Computed values

Q: What does rev-vdW-DF2//r2SCAN+rVV10 give for the reaction [CHO2]* + Ru(tmm)(CO)3 → [CHO2]Ru(tmm)(CO)2* + CO (Ru(tmm)(CO)3 = tricarbonyl(trimethylenemethane)ruthenium) at a full inhibitor layer of HCOOH (bound by HCOOH → CHO2* + ½ H2; 7.6 per nm²) on bare Ru(0001) slab (1.57 nm² surface unit cell) (remark: not checked against measurements; an unconfirmed saddle)?
A: The energy of the transition state with respect to the separated reactants is 1.87 eV and the ΔE‡ (from the adsorbed state) is 2.37 eV.

Q: What does r2SCAN+rVV10 give for the reaction O-H* + HfCpCl3 → O-HfCl3* + CpH (HfCpCl3 = trichloro(cyclopentadienyl)hafnium) at a full inhibitor layer of bis(dimethylamino)dimethylsilane (bound by SiMe2(NMe2)2 + H* → SiC4H12N* + C2H7N; 1.7 per nm²), less one molecule per cell, on amorphous HfO₂ surface with an OH density of 6.7 nm⁻² (1.19 nm² surface unit cell) (remark: not checked against measurements; a higher saddle may lie on the way; an unconfirmed saddle; one patch of a glass that a learned potential made; other bonds change too)?
A: The energy of the transition state with respect to the separated reactants is -0.90 eV, the ΔE‡ (from the adsorbed state) is 0.40 eV and the TS energy on the inhibited surface relative to that on the uninhibited surface, each at its best site is 0.33 eV.